First-principles data

Task: estimate the r²SCAN result for SmAg2Si2 (space group I4/mmm).
Answer: Sm 5d orbital occupancy per atom 2.3, normalized first moment of the occupied Sm 5d projected density of states about E_F -2.73 eV, Ag 4d orbital occupancy per atom 9.7, normalized first moment of the occupied Ag 4d projected density of states about E_F -5.75 eV, Si 3p orbital occupancy per atom 3.2 and normalized first moment of the occupied Si 3p projected density of states about E_F -3.52 eV

Q: What does r²SCAN give for FeNiRh2 (space group I-4m2)?
A: The Fe 3d orbital occupancy per atom is 6.5, the normalized first moment of the occupied Fe 3d projected density of states about E_F is -3.33 eV, the Ni 3d orbital occupancy per atom is 8.7, the normalized first moment of the occupied Ni 3d projected density of states about E_F is -1.97 eV, the Rh 4d orbital occupancy per atom is 8.3 and the normalized first moment of the occupied Rh 4d projected density of states about E_F is -2.85 eV.

Q: What does r²SCAN give for NiMnVS₄ (space group Imma, no. 74)?
A: The S 3p orbital occupancy per atom is 4.7 and the normalized first moment of the occupied S 3p projected density of states about E_F is -3.87 eV.

Task: estimate the r2SCAN+rVV10 result for AgNiTe4 (space group P2/m).
Answer: Ag 4d orbital occupancy per atom 9.8, normalized first moment of the occupied Ag 4d projected density of states about E_F -4.99 eV, Ni 3d orbital occupancy per atom 8.8, normalized first moment of the occupied Ni 3d projected density of states about E_F -2.42 eV, Te 5s orbital occupancy per atom 1.9 and normalized first moment of the occupied Te 5s projected density of states about E_F -11.62 eV

Task: estimate the r²SCAN result for NaHSeO₄ (space group P2₁/c, no. 14).
Answer: H 1s orbital occupancy per atom 0.3, centre of gravity of the occupied H 1s states with respect to the top of the valence band -6.62 eV, Se 4p orbital occupancy per atom 1.5, centre of gravity of the occupied Se 4p states with respect to the top of the valence band -5.01 eV, O 2p orbital occupancy per atom 4.9 and centre of gravity of the occupied O 2p states with respect to the top of the valence band -2.01 eV

Q: What does r2SCAN+rVV10 give for AgPH2Se2 (space group C2/m)?
A: The Ag 4d orbital occupancy per atom is 9.9, the centre of gravity of the occupied Ag 4d states with respect to the top of the valence band is -3.26 eV, the P 3p orbital occupancy per atom is 3.0, the H 1s orbital occupancy per atom is 0.9, the centre of gravity of the occupied H 1s states with respect to the top of the valence band is -6.68 eV and the Se 4p orbital occupancy per atom is 4.6.

Task: estimate the r2SCAN+rVV10 result for Ba₄Pt₂Br (space group R3̄m, no. 166).
Answer: Ba 5p orbital occupancy per atom 6.0, normalized first moment of the occupied Ba 5p projected density of states about E_F -14.16 eV, Pt 5d orbital occupancy per atom 9.5, normalized first moment of the occupied Pt 5d projected density of states about E_F -2.97 eV, Br 4p orbital occupancy per atom 5.8 and normalized first moment of the occupied Br 4p projected density of states about E_F -5.46 eV

Q: What does r²SCAN give for MgZr4C2Bi (space group P-6m2)?
A: The Zr 4d orbital occupancy per atom is 3.0, the normalized first moment of the occupied Zr 4d projected density of states about E_F is -2.46 eV, the C 2p orbital occupancy per atom is 3.3, the normalized first moment of the occupied C 2p projected density of states about E_F is -3.39 eV, the Bi 6s orbital occupancy per atom is 1.7 and the normalized first moment of the occupied Bi 6s projected density of states about E_F is -11.78 eV.

Q: What does r2SCAN+rVV10 give for Cs₂PdICl₃ (space group Amm2, no. 38)?
A: The Cs 5p orbital occupancy per atom is 6.0, the centre of gravity of the occupied Cs 5p states with respect to the top of the valence band is -7.06 eV, the Pd 4d orbital occupancy per atom is 8.9, the centre of gravity of the occupied Pd 4d states with respect to the top of the valence band is -1.62 eV, the I 5p orbital occupancy per atom is 5.4 and the centre of gravity of the occupied I 5p states with respect to the top of the valence band is -1.21 eV.

Q: What does r2SCAN+rVV10 give for Cs₃ScAs₂ (space group Ibam, no. 72)?
A: The Cs 5p orbital occupancy per atom is 5.9, the centre of gravity of the occupied Cs 5p states with respect to the top of the valence band is -9.84 eV, the Sc 3d orbital occupancy per atom is 1.7, the As 4s orbital occupancy per atom is 1.7, the centre of gravity of the occupied As 4s states with respect to the top of the valence band is -9.18 eV and the As 4p orbital occupancy per atom is 4.5.

Task: estimate the r2SCAN+rVV10 result for C4H4FN3O (space group P21/c).
Answer: N 2p orbital occupancy per atom 3.8, centre of gravity of the occupied N 2p states with respect to the top of the valence band -5.25 eV, F 2p orbital occupancy per atom 5.2 and centre of gravity of the occupied F 2p states with respect to the top of the valence band -6.49 eV

Q: What does r²SCAN give for KPaUO₆ (space group Imma, no. 74)?
A: The K 3p orbital occupancy per atom is 6.0, the centre of gravity of the occupied K 3p states with respect to the top of the valence band is -12.86 eV, the Pa 6d orbital occupancy per atom is 1.5, the centre of gravity of the occupied Pa 6d states with respect to the top of the valence band is -2.90 eV, the Pa 5f orbital occupancy per atom is 1.5 and the centre of gravity of the occupied Pa 5f states with respect to the top of the valence band is -1.64 eV.